## rhombohedral BiAuNAs [R3m], under 3 GPa pressure
r2SCAN results
V/N: 21.3 A^3/atom